Simulation summary

Task: estimate the PBEsol with spin–orbit coupling result for Sc4Bi3Se (scandium bismuth selenide) [Cmmm, orthorhombic].
Answer: energy below which phonons contribute half of the electrical resistivity at 77 K 14 meV

Q: What does HSE06 with spin–orbit coupling give for Pt5InP (platinum indium phosphide) [P4/mmm, tetragonal]?
A: The undoped Seebeck coefficient at 300 K in the density-of-states scattering model is 4 μV K⁻¹, the undoped Seebeck coefficient at 600 K in the density-of-states scattering model is 4 μV K⁻¹ and the undoped Seebeck coefficient at 900 K in the density-of-states scattering model is 5 μV K⁻¹.

Task: estimate the DFT-r2SCAN result for Mg2GeO4 [Pnma].
Answer: average linear thermal expansion coefficient at 1000 K 12.4 10⁻⁶/K

Q: What does r²SCAN+rVV10 give for InAsS [P21/m, monoclinic] (at 300 K)?
A: The median group speed of heat-carrying modes in the direction of poorest heat conduction is 1.3 km/s and the median lifetime of heat-carrying phonons along the direction of lowest thermal conductivity is 2.5 ps.

Task: estimate the DFT-r2SCAN result for InGaF6 (indium gallium fluoride) [P-31c, trigonal] (remark: without LO-TO splitting).
Answer: top zone-centre optical mode 622 cm-1

Q: What does r²SCAN with spin–orbit coupling give for alpha-CsPbCl3?
A: The 600 K conductivity-to-relaxation-time ratio (undoped) is 5.2e-05 ×10¹⁸ per Ω m s and the 900 K conductivity-to-relaxation-time ratio (undoped) is 0.0030 ×10¹⁸ per Ω m s.

Task: estimate the r²SCAN+U+rVV10 result for CrI3 [R-3] (at 600 K).
Answer: median MFP of heat-carrying phonons 12 nm, thermal-conductivity-weighted median phonon group velocity 1.4 km/s and τ_median of heat-conducting phonons 7.4 ps

Q: What does DFT-r2SCAN give for Ga2SbP [I-42d, tetragonal]?
A: The max. phonon frequency is 368 cm-1, the maximum ωLO(Γ) is 368 cm-1, the average phonon frequency ⟨ω⟩ is 195 cm-1, the Debye temperature from the mean phonon frequency is 374 K, the widest gap in the phonon density of states is 90 cm-1 and the zero-point energy is 36.2 meV atom⁻¹.

Q: What does DFT-r2SCAN give for PdGeF6 [R-3, rhombohedral]?
A: The max. phonon frequency is 673 cm-1, the maximum ωLO(Γ) is 671 cm-1, the average phonon frequency ⟨ω⟩ is 310 cm-1, the Debye temperature from the mean phonon frequency is 594 K, the widest gap in the phonon density of states is 73 cm-1 and the zero-point energy is 57.6 meV atom⁻¹.

Q: What does DFT-r2SCAN give for AgTaWO6 [R3] (at 300 K)?
A: The frequency ω at which the normalized cumulative κL reaches 50% is 103 cm-1 and the frequency ω at which the normalized cumulative κL reaches 90% is 323 cm-1.

Q: What does DFT-r2SCAN give for TlIn3S5 (thallium indium sulfide) [C2/m, monoclinic] (at 300 K)?
A: The κ-weighted median phonon group velocity for transport along the most conductive direction is 1.2 km/s and the median relaxation time of heat-carrying phonons along the highest-κ direction is 1.7 ps.

Task: estimate the r²SCAN+rVV10 result for YAlC (yttrium aluminum carbide) [Cmcm, orthorhombic] (remark: without LO-TO splitting).
Answer: top zone-centre optical mode 607 cm-1

Task: estimate the DFT-r2SCAN result for TlCd(NO2)3 [R3, rhombohedral] (remark: signs depend on the cell's orientation).
Answer: second-order NLO tensor element d33 -8.29 pm/V, second-order NLO tensor element d31 -2.72 pm/V, second-order NLO tensor element d11 -1.46 pm/V and second-order NLO tensor element d22 0.16 pm/V

Task: estimate the r²SCAN and r²SCAN+rVV10 result for CaLa2Se4 (calcium lanthanum selenide) [I-42d, tetragonal].
Answer: refractive index n⊥ for polarisation normal to c 2.760 and refractive index nc (E ∥ c) 2.777

Task: estimate the DFT-r2SCAN result for KSmP2S6 [P21, monoclinic] (remark: signs depend on the cell's orientation).
Answer: e14 -0.05 C/m², e16 0.08 C/m², e21 0.17 C/m², e22 0.03 C/m², e23 0.04 C/m² and e25 -0.07 C/m²

Task: estimate the DFT-r2SCAN result for YWN3 (yttrium tungsten nitride) [Pm, monoclinic] (at 300 K).
Answer: lattice thermal conductivity 18 W m-1 K-1, lattice thermal conductivity κ_pure of isotopically pure material 18 W m-1 K-1, lattice thermal conductivity κL for 100 nm grains 9.8 W m-1 K-1, lattice contribution to the thermal diffusivity 8.9 mm²/s, heat capacity at constant volume (Cv) 1.99 MJ/(m³ K) and anharmonic phonon linewidth as a percentage of phonon frequency (weighted by heat capacity) 1.2

Task: estimate the DFT-r2SCAN result for NdTeF [P4/nmm].
Answer: rms vibrational amplitude of neodymium along a single axis at T = 298 K 0.082 angstrom, rms vibrational amplitude of tellurium along a single axis at T = 298 K 0.084 angstrom and rms vibrational amplitude of fluorine along a single axis at T = 298 K 0.107 angstrom

Task: estimate the r²SCAN+U result for BiCoRuO6 (bismuth cobalt ruthenium oxide) [P312, trigonal].
Answer: rms vibrational amplitude of bismuth along a single axis at T = 0 K 0.031 angstrom, rms vibrational amplitude of cobalt along a single axis at T = 0 K 0.035 angstrom, rms vibrational amplitude of ruthenium along a single axis at T = 0 K 0.030 angstrom and rms vibrational amplitude of oxygen along a single axis at T = 0 K 0.056 angstrom

Task: estimate the r²SCAN+rVV10 result for MnSnTe2 [R-3m] (at 300 K).
Answer: frequency ω at which the normalized cumulative κL reaches 50% 50 cm-1 and frequency ω at which the normalized cumulative κL reaches 90% 98 cm-1

Task: estimate the r²SCAN+U result for NaMnF4 (sodium manganese fluoride) [P21/c, monoclinic] (remark: without LO-TO splitting).
Answer: top zone-centre optical mode 617 cm-1

Task: estimate the r²SCAN with spin–orbit coupling result for BiRuSe (bismuth ruthenium selenide) [P21/c, monoclinic] (remark: The undoped crystal's own electrons and holes change the coefficient by 10 μV/K or more up to 10¹⁹ per cm³ at 600 K and up to 10²⁰ at 900 K, and the second set's often at heavier doping and lower temperature too. Those values, of which some even have their sign reversed, hang on the gap, and on giving electrons and holes the same relaxation time. r2SCAN usually makes a gap too narrow. HSE06 gives these bands a gap of 0.80 eV).
Answer: ni at 300 K 7.5e+15 cm^-3, ni at 600 K 2.1e+18 cm^-3 and ni at 900 K 2.1e+19 cm^-3

Task: estimate the r²SCAN with spin–orbit coupling result for holes in ZrSiO4 [I41/amd].
Answer: Seebeck coefficient S at T = 900 K and doping concentration 1e+18 cm⁻³ 823 μV K⁻¹, Seebeck coefficient S at T = 900 K and doping concentration 1e+19 cm⁻³ 625 μV K⁻¹, Seebeck coefficient S at T = 900 K and doping concentration 1e+20 cm⁻³ 428 μV K⁻¹ and Seebeck coefficient S at T = 900 K and doping concentration 1e+21 cm⁻³ 243 μV K⁻¹

Task: estimate the HSE06 with spin–orbit coupling result for holes in In3SbS6 [P21/m].
Answer: highest power factor normalised by the relaxation time at 300 K 8.5 ×10¹⁰ W/(m K² s), highest power factor normalised by the relaxation time at 600 K 16 ×10¹⁰ W/(m K² s) and highest power factor normalised by the relaxation time at 900 K 21 ×10¹⁰ W/(m K² s)

Q: What does DFT-HSE06 give for Ca5MgSe6 (calcium magnesium selenide) [C2/m, monoclinic]?
A: The ε∞ is 5.15, the refractive index (RI) is 2.27, the n_max − n_min is 0.001, the normal-incidence reflectivity from ε∞ is 0.151 and the αe is 41.4 Å³ per formula unit.

Q: What does DFT-r2SCAN give for intermetallic Fe3Co4Al [P4/mmm, tetragonal]?
A: The thermal pressure coefficient along the a axis at 300 K is 5.0 MPa/K, the thermal pressure slope ∂Pth/∂T along b at 300 K is 5.0 MPa/K and the thermal pressure coefficient along the c axis at 300 K is 5.0 MPa/K.

Q: What does DFT-r2SCAN give for the Ge 3d core level of ScGe (scandium germanide) [Cmcm, orthorhombic] (reference: germanium, in space group 227)?
A: The electron binding energy with the Fermi level taken as zero is 28.59 eV, the BE shift is -0.77 eV, the initial-state contribution to the binding energy shift is -0.48 eV and the final-state contribution to the CLS is -0.29 eV.

Q: What does r²SCAN with spin–orbit coupling give for holes in pyrite-type PtP2 [Pa-3, cubic]?
A: The highest power factor normalised by the relaxation time at 300 K is 28 ×10¹⁰ W/(m K² s), the highest power factor normalised by the relaxation time at 600 K is 72 ×10¹⁰ W/(m K² s) and the highest power factor normalised by the relaxation time at 900 K is 110 ×10¹⁰ W/(m K² s).

Task: estimate the HSE06 with spin–orbit coupling result for Cd4BeTe5 [I-4].
Answer: thermopower S (undoped, T = 900 K) -570 μV K⁻¹

Q: What does DFT-r2SCAN give for SrLaCuS3 (strontium lanthanum copper sulfide) [Pnma, orthorhombic] (at 300 K)?
A: The lattice thermal conductivity is 2.3 W m-1 K-1, the lattice thermal conductivity κ_pure of isotopically pure material is 2.3 W m-1 K-1, the lattice thermal conductivity κL for 100 nm grains is 1.7 W m-1 K-1, the lattice contribution to the thermal diffusivity is 1.3 mm²/s, the heat capacity at constant volume (Cv) is 1.73 MJ/(m³ K) and the anharmonic phonon linewidth as a percentage of phonon frequency (weighted by heat capacity) is 2.8.

Task: estimate the DFT-r2SCAN result for columbite-type MgV2O6 [Pbcn].
Answer: Raman shift Δν̃ of the most intense peak 606 cm-1, Raman peak area percent (strongest line) 33, differential Raman cross section per unit volume of the strongest line 3000 ×10⁻⁹ per cm per sr, combined scattering efficiency of all Raman-active modes 9100 ×10⁻⁹ per cm per sr and average electronic dielectric constant 5.60

Task: estimate the DFT-r2SCAN result for CaMg2Al2N4 [Cm] (at 600 K).
Answer: frequency ω at which the normalized cumulative κL reaches 50% 115 cm-1 and frequency ω at which the normalized cumulative κL reaches 90% 389 cm-1

Q: What does DFT-r2SCAN give for BaMg2(PO4)2 [R-3, rhombohedral]?
A: The Froehlich coupling parameter of the electron polaron is 2.95, the polaronic binding energy of a conduction electron is 159 meV, the e⁻ polaron eff. mass is 0.82 mₑ, the hole Fröhlich coupling constant is 7.85 and the average ħω_LO is 52 meV.